Relaxed structures from a DFT study of interstitial O near the interface of SiO2 on the polar faces of 4H-SiC (model 3)

They can include metastable forms and reference structures, such as a clean host or a free molecule. Learned potentials proposed many of the starting structures, and made any amorphous part.

A periodic cell (C182H16O125Si238), relaxed in HSE06:
561
Lattice="10.6704 11.089 0 -11.524 11.089 0 -0.2774 0.1456 26.3739" pbc="T T T"
C 4.12 4.496 0.619
C 3.279 7.482 0.598
C 3.699 15.586 0.607
C 2.852 18.579 0.592
C -0.966 3.016 0.742
C 5.513 9.642 0.689
C -5.587 9.653 0.686
C -3.487 11.883 0.677
C 7.609 11.878 0.682
C -6.493 12.621 0.713
C 4.607 12.613 0.707
C 1.537 13.271 0.749
C -1.386 14.102 0.727
C -4.389 14.856 0.687
C 6.711 14.855 0.683
C 0.735 16.312 0.744
C 0.042 0.061 0.754
C 1.959 2.188 0.759
C 1.155 5.223 0.759
C -1.799 5.97 0.804
C -4.782 6.714 0.767
C 6.315 6.71 0.77
C 0.337 8.173 0.803
C -2.582 8.982 0.823
C 8.519 8.984 0.811
C -8.682 10.419 0.838
C 2.416 10.41 0.837
C -0.384 11.143 0.753
C -2.22 17.061 0.785
C -0.086 19.268 0.791
Si 3.293 13.841 1.239
Si -1.323 1.268 1.285
Si -2.247 4.246 1.331
Si 2.866 5.741 1.278
Si -6.083 7.947 1.305
Si 5.014 7.939 1.312
Si -6.908 10.891 1.291
Si 4.191 10.883 1.288
Si -1.746 12.356 1.279
Si -4.784 13.121 1.318
Si 6.314 13.117 1.316
Si -7.809 13.844 1.251
Si 0.309 14.587 1.336
Si -2.667 15.334 1.314
Si -5.675 16.073 1.314
Si 5.424 16.074 1.307
Si 2.445 16.833 1.267
Si -3.488 18.299 1.342
Si 0.727 3.501 1.351
Si -0.104 6.458 1.381
Si -3.066 7.208 1.357
Si 2.033 8.658 1.381
Si -0.864 9.448 1.415
Si -3.918 10.188 1.371
Si 7.181 10.183 1.373
Si -0.523 17.55 1.361
Si 1.608 19.754 1.375
Si -1.289 20.54 1.406
Si -9.896 11.639 1.629
Si 1.204 11.634 1.626
C 0.746 3.501 3.241
C -2.242 4.239 3.223
C 2.885 5.731 3.188
C -3.08 7.219 3.238
C -6.084 7.947 3.2
C 5.013 7.939 3.208
C -3.927 10.168 3.243
C 7.171 10.162 3.243
C -6.925 10.895 3.204
C 4.173 10.886 3.201
C -1.788 12.368 3.201
C 9.306 12.367 3.206
C -4.792 13.116 3.206
C 6.305 13.111 3.203
C 3.303 13.85 3.165
C -7.801 13.855 3.175
C 0.333 14.587 3.225
C -2.653 15.327 3.204
C -5.656 16.073 3.206
C 5.436 16.071 3.196
C 2.467 16.822 3.176
C -0.511 17.553 3.241
C -3.494 18.314 3.222
C -0.097 6.461 3.263
C 2.044 8.665 3.267
C -0.916 9.429 3.29
C 1.621 19.761 3.26
C -1.338 20.522 3.28
C -9.905 11.638 3.418
C 1.193 11.632 3.415
Si 2.456 4.003 3.836
Si -3.52 5.478 3.84
Si 4.582 6.215 3.839
Si -4.372 8.438 3.85
Si 6.73 8.431 3.848
Si -5.219 11.392 3.85
Si 5.878 11.386 3.848
Si -3.076 13.604 3.833
Si 8.014 13.599 3.841
Si -6.087 14.347 3.824
Si 5.015 14.346 3.819
Si 2.043 15.092 3.824
Si -0.94 15.829 3.847
Si -3.921 16.572 3.817
Si 4.163 17.309 3.83
Si 0.312 1.795 3.913
Si -0.534 4.738 3.868
Si 1.611 6.945 3.88
Si -1.371 7.7 3.884
Si -7.348 9.176 3.863
Si 3.746 9.168 3.866
Si -2.213 10.657 3.874
Si 8.884 10.654 3.873
Si -8.176 12.142 3.893
Si 2.924 12.137 3.887
Si -0.108 12.885 3.905
Si 1.195 18.038 3.865
Si -1.781 18.792 3.867
Si 0.349 20.979 3.943
Si 0.773 9.886 3.95
C 2.45 3.999 5.739
C -3.519 5.48 5.734
C 4.583 6.208 5.741
C -4.374 8.436 5.741
C 6.73 8.423 5.74
C -5.218 11.392 5.741
C 5.878 11.38 5.74
C -3.077 13.609 5.731
C 8.011 13.601 5.738
C 5.023 14.346 5.717
C -6.085 14.352 5.728
C 2.054 15.091 5.726
C -0.916 15.835 5.735
C -3.891 16.579 5.7
C 4.169 17.312 5.725
C 0.319 1.788 5.792
C -0.531 4.741 5.761
C 1.609 6.948 5.772
C -1.381 7.7 5.771
C -7.349 9.185 5.756
C 3.744 9.168 5.759
C -10.324 9.906 5.813
C 0.766 9.899 5.823
C 8.874 10.646 5.764
C -2.224 10.653 5.764
C -8.192 12.143 5.778
C 2.909 12.133 5.771
C -0.096 12.879 5.784
C 1.205 18.047 5.755
C -1.773 18.795 5.751
Si -4.794 13.121 6.346
Si 6.299 13.109 6.349
Si -2.613 15.337 6.335
Si -5.602 16.088 6.279
Si 5.442 16.075 6.347
Si -3.476 18.307 6.348
Si 0.746 3.513 6.395
Si -2.239 4.244 6.36
Si 2.874 5.708 6.388
Si -0.105 6.468 6.391
Si -3.093 7.206 6.367
Si -6.079 7.944 6.37
Si 5.02 7.929 6.372
Si -9.044 8.676 6.407
Si 2.045 8.664 6.417
Si -0.952 9.418 6.413
Si 7.161 10.146 6.369
Si -3.938 10.156 6.369
Si -6.92 10.905 6.387
Si 4.176 10.889 6.382
Si -9.912 11.643 6.404
Si 1.191 11.64 6.405
Si -1.802 12.378 6.38
Si 9.285 12.372 6.386
Si -7.796 13.873 6.379
Si 3.326 13.861 6.366
Si 0.356 14.604 6.378
Si 2.474 16.813 6.37
Si -0.497 17.561 6.377
Si -1.364 20.511 6.407
C -5.256 16.191 8.095
C -2.242 4.25 8.24
C -3.101 7.212 8.248
C -4.801 13.131 8.225
C 6.293 13.105 8.229
C 3.324 13.855 8.246
C -2.516 15.333 8.209
C 5.434 16.078 8.232
C -3.399 18.364 8.223
C 0.727 3.507 8.288
C 2.776 5.717 8.279
C -0.139 6.488 8.279
C -6.089 7.944 8.256
C 5.02 7.907 8.256
C -9.048 8.682 8.294
C 2.04 8.658 8.306
C -0.954 9.421 8.302
C -3.941 10.149 8.254
C 7.159 10.138 8.254
C -6.932 10.913 8.269
C 4.164 10.881 8.262
C -9.937 11.623 8.295
C 1.186 11.636 8.297
C -1.797 12.371 8.253
C 9.28 12.364 8.26
C -7.872 13.825 8.261
C 0.386 14.596 8.265
C 2.473 16.816 8.259
C -0.475 17.574 8.266
C -1.351 20.527 8.295
Si -4.189 14.83 8.79
Si 6.718 14.841 8.833
Si -5.072 17.9 8.825
Si 1.975 2.234 8.932
Si -0.98 2.998 8.881
Si 1.085 5.251 8.928
Si -1.833 5.986 8.883
Si -4.8 6.719 8.864
Si 3.303 7.406 8.942
Si -2.659 8.921 8.919
Si 5.444 9.645 8.88
Si -5.655 9.669 8.883
Si -8.637 10.406 8.919
Si 2.459 10.389 8.918
Si -0.532 11.145 8.928
Si 10.557 11.145 8.933
Si -3.513 11.878 8.855
Si 7.573 11.868 8.859
Si 4.581 12.616 8.869
Si -6.534 12.654 8.887
Si 1.639 13.363 8.916
Si -1.309 14.082 8.865
Si 3.731 15.575 8.884
Si 0.778 16.327 8.905
Si -2.171 17.083 8.865
Si 2.885 18.531 8.919
Si -0.08 19.294 8.941
Si -3.037 20.04 8.914
Si 0.321 8.196 8.951
O -6.256 15.934 9.037
Si 3.741 4.377 9.08
C -4.355 14.847 10.647
C -3.952 3.752 10.695
C -4.797 6.718 10.74
C -3.529 11.862 10.722
C 7.56 11.852 10.728
C 4.558 12.616 10.75
C -1.368 14.081 10.74
C -2.199 17.074 10.746
C -5.199 17.805 10.697
C 1.992 2.258 10.842
C -0.978 2.986 10.757
C 1.11 5.244 10.83
C -1.813 5.987 10.765
C 3.279 7.407 10.849
C -2.654 8.908 10.83
C 5.431 9.64 10.761
C -5.666 9.657 10.766
C -8.654 10.407 10.813
C 2.447 10.397 10.81
C 10.534 11.144 10.842
C -0.548 11.155 10.836
C -6.557 12.64 10.766
C 1.619 13.373 10.822
C 3.71 15.575 10.775
C 0.751 16.33 10.803
C 2.864 18.523 10.827
C -3.072 19.992 10.823
C 3.951 4.437 10.93
C 0.321 8.209 10.869
C -0.093 19.299 10.859
Si -5.735 16.054 11.173
Si -2.239 4.247 11.309
Si -5.236 4.987 11.298
Si -4.812 13.124 11.255
Si 6.282 13.106 11.275
Si -2.647 15.339 11.285
Si 0.702 3.508 11.424
Si -3.097 7.164 11.433
Si -6.086 7.924 11.384
Si 5.019 7.9 11.37
Si -3.953 10.145 11.378
Si 7.144 10.13 11.375
Si -6.939 10.898 11.391
Si 4.164 10.884 11.385
Si 1.173 11.646 11.433
Si -1.864 12.387 11.416
Si 9.219 12.374 11.426
Si 0.312 14.605 11.404
Si -3.508 18.239 11.415
Si -0.131 6.486 11.475
Si -9.055 8.697 11.491
Si 2.037 8.69 11.497
Si -0.961 9.442 11.513
Si -9.948 11.628 11.45
Si -7.835 13.824 11.544
Si 3.33 13.865 11.464
Si 2.441 16.791 11.47
Si -0.514 17.567 11.453
Si -1.387 20.518 11.512
Si 2.781 5.706 11.557
C -5.698 16.071 13.03
C -2.204 4.26 13.131
C -4.822 13.093 13.063
C 6.276 13.086 13.082
C -2.625 15.35 13.104
C 5.416 16.08 13.111
C 5.019 7.873 13.244
C 7.128 10.107 13.247
C 0.687 3.519 13.304
C -6.082 7.887 13.256
C -3.969 10.118 13.251
C -6.921 10.887 13.274
C 4.182 10.881 13.268
C -9.938 11.671 13.333
C 1.169 11.684 13.314
C -1.927 12.402 13.341
C 9.164 12.389 13.348
C 0.274 14.614 13.281
C -3.51 18.192 13.334
C -0.089 6.5 13.391
C -3.089 7.113 13.356
C -9.027 8.725 13.426
C 2.068 8.726 13.433
C 3.36 13.872 13.442
C 2.429 16.769 13.429
C -0.497 17.579 13.372
C 2.822 5.689 13.495
C -0.957 9.47 13.472
C -7.757 13.852 13.497
C -1.385 20.544 13.469
Si 0.216 1.792 13.843
Si 4.625 6.127 13.834
Si 6.73 8.346 13.817
Si -4.371 8.361 13.831
Si -5.211 11.435 13.755
Si 5.889 11.421 13.762
Si -0.199 12.893 13.828
Si 7.839 13.747 13.849
Si -3.261 13.758 13.831
Si -5.895 14.402 13.845
Si -4.021 16.355 13.811
Si -0.602 4.77 13.895
Si -3.578 5.269 13.87
Si 3.85 9.155 13.95
Si -8.184 12.099 13.944
Si 2.925 12.113 13.91
Si 5.21 14.393 13.874
Si -1.025 15.854 13.874
Si 4.195 17.233 13.854
Si -1.408 7.696 14.013
Si -7.252 9.165 13.957
Si -2.334 10.674 13.986
Si 8.763 10.657 13.986
Si 1.953 15.006 14.03
Si 1.213 18.088 14.03
Si -1.827 18.766 13.997
Si 2.361 3.909 14.071
Si 1.616 7.014 14.067
Si -10.311 9.986 14.07
Si 0.794 10.003 14.063
C -3.952 3.733 15.089
C -4.392 14.844 15.051
O 4.894 5.915 15.441
O 6.712 8.251 15.442
O 6.023 11.644 15.376
O -5.082 11.665 15.368
O -0.344 12.964 15.44
O 0.053 1.855 15.453
O -0.894 4.849 15.527
O -6.249 5.944 15.464
H -1.437 7.673 15.495
O -4.399 8.261 15.455
O 2.986 11.929 15.532
O -1.327 15.925 15.506
H -1.852 18.733 15.479
O -6.878 9.14 15.586
O 4.231 9.124 15.578
O -2.654 10.691 15.619
O 8.45 10.668 15.619
O -8.129 11.897 15.561
O 2.008 3.618 15.695
O 1.691 7.238 15.702
O -10.118 10.227 15.718
O 0.996 10.26 15.706
O 1.614 14.73 15.66
O 1.332 18.292 15.667
H -4.397 14.86 16.135
H 6.719 14.814 16.174
Si -4.002 11.114 16.434
Si 7.106 11.091 16.439
Si 0.967 2.629 16.527
Si -5.553 8.748 16.477
Si 5.557 8.729 16.467
Si 0.577 13.745 16.503
Si -9.166 11.237 16.605
Si 1.957 11.265 16.585
Si 4.722 6.032 17.034
Si -0.591 4.883 17.113
Si -1.018 15.978 17.09
Si 4.277 17.141 17.06
Si 1.85 6.756 17.237
Si 1.426 17.854 17.222
O 6.296 9.937 17.257
O -4.811 9.96 17.256
O -9.869 12.515 17.339
O 1.269 12.548 17.322
O 3.181 5.889 17.427
O -0.049 3.411 17.512
O 0.611 5.827 17.535
O -5.883 7.535 17.491
O 5.233 7.511 17.475
O -3.631 12.294 17.451
O 7.485 12.267 17.459
O -0.431 14.526 17.496
O 0.155 16.965 17.489
O 2.744 16.978 17.478
O -8.41 10.524 17.826
O 2.699 10.538 17.808
O -6.032 15.929 17.782
O 5.069 15.951 17.787
O -1.772 5.516 18.027
O -2.199 16.582 18.026
O 1.831 7.83 18.445
O 1.388 18.94 18.42
Si 7.176 12.747 18.947
Si -3.926 12.748 18.95
O -4.488 14.26 19.008
O 6.602 14.255 18.974
Si -5.801 15.184 19.194
Si 5.299 15.185 19.187
O -0.585 7.655 19.438
Si -8.523 10.529 19.438
Si 2.576 10.537 19.421
Si -1.903 17.36 19.445
O -1.013 18.732 19.436
Si -1.472 6.283 19.451
O -7.055 14.259 19.632
O 4.043 14.262 19.622
Si 0.914 8.218 19.735
O -4.998 11.766 19.678
O 6.107 11.767 19.68
Si 0.484 19.301 19.727
O 1.16 9.827 19.841
O -2.529 12.664 19.765
O 8.566 12.697 19.777
O -7.264 9.618 19.921
O 3.83 9.628 19.914
O -9.94 9.821 19.859
O -2.919 6.697 20.012
O -3.355 17.786 19.987
O -8.461 12.026 20.07
O 2.632 12.033 20.056
O -5.095 5.207 20.323
O -5.537 16.311 20.317
O -0.688 5.183 20.361
O -1.131 16.27 20.376
O -5.227 7.855 20.522
O 5.869 7.872 20.5
Si -4.322 6.545 20.786
Si -7.675 13.267 20.764
Si 3.42 13.272 20.753
Si -4.754 17.649 20.767
Si -6.319 8.933 21.038
Si 4.774 8.94 21.031
O 1.357 7.631 21.189
O 0.938 18.703 21.174
Si -5.241 11.686 21.288
Si 5.854 11.691 21.289
Si -2.458 12.74 21.37
Si 8.624 12.783 21.383
O -5.506 10.156 21.739
O 5.585 10.161 21.74
O -6.493 12.626 21.667
O 4.599 12.629 21.659
O 2.503 14.147 21.748
O -1.678 3.189 21.818
Si -0.738 4.495 21.819
O -8.59 14.142 21.76
O -2.057 14.224 21.804
Si -1.166 15.559 21.823
O 3.813 8.137 22.041
O -1.406 11.694 21.995
O 9.694 11.758 22.012
O -3.915 12.318 21.965
O 7.174 12.331 21.972
O 2.795 5.702 22.099
O -7.286 8.143 22.051
O 2.382 16.796 22.102
Si 2.475 7.279 22.306
O -4.409 17.478 22.342
Si 2.048 18.37 22.305
O 0.701 4.139 22.43
O -3.983 6.355 22.362
O 0.281 15.246 22.438
Si 2.299 4.255 22.625
Si 1.881 15.349 22.623
O -1.444 5.557 22.789
O -1.912 16.571 22.813
O -2.312 9.596 23.279
O 8.756 9.656 23.274
Si -2.843 5.974 23.43
Si -1.586 11.034 23.45
Si -3.287 17.087 23.424
Si 9.504 11.08 23.457
O 2.038 7.591 23.872
O 1.601 18.693 23.866
O -0.119 11.042 24.122
O -11.221 11.058 24.125
O 2.698 4.192 24.21
O 2.294 15.278 24.204
O -2.466 7.25 24.324
O -2.83 18.377 24.264
Si -3.028 8.728 24.44
Si -3.442 19.832 24.425
O -3.312 4.873 24.486
O 6.479 8.611 24.547
O -4.635 8.658 24.532
O -2.506 11.881 24.461
O 8.599 11.935 24.476
O -3.836 16.065 24.518
O -6.272 15.158 24.637
O 4.861 15.237 24.617
O -7.127 9.117 24.699
O 3.986 9.088 24.7
O -5.158 11.137 24.691
O 5.973 11.085 24.684
O -4.319 13.547 24.672
O 6.68 13.501 24.683
O 4.089 6.384 24.775
O 3.652 17.498 24.769
Si 3.909 4.804 25.122
Si -7.92 7.738 25.057
Si 3.187 7.715 25.063
Si 3.494 15.916 25.112
Si -5.71 9.696 25.206
Si 5.404 9.659 25.211
Si -3.927 12.091 25.197
Si 7.164 12.076 25.206
Si -4.778 14.97 25.21
Si 6.333 14.96 25.204
Si -10.697 11.499 25.577
Si 0.403 11.483 25.574
O 1.369 1.978 25.733
O 0.949 13.051 25.725
O -2.534 9.403 25.813
O 8.565 9.42 25.803
O 1.748 10.549 25.804
O -9.349 10.568 25.804
H -1.207 3.186 26.019
H 0.823 5.361 26.036
H -5.04 6.863 26.046
H 4.34 12.74 25.983
H -6.766 12.751 25.989
H -1.625 14.264 26.004
H 0.408 16.448 26.02
H -2.045 6.134 26.089
H 6.051 6.853 26.05
H 0.058 8.328 26.081
H -2.467 17.227 26.07
H -0.362 19.43 26.068
